Simulation summary

V4Ag3CuO12 (Immm), (001) in-plane biaxial strain of -1.5%
functional: CHGNet 0.3.0 (machine-learned potential)
total energy per atom referenced to zero strain: 4.987 meV/atom
direction-averaged in-plane stress σip (positive for tension): -5.295 GPa

HgGaCl4 (P-1)
functional: GW (G0W0@r2SCAN)
computed Eg: 5.2 eV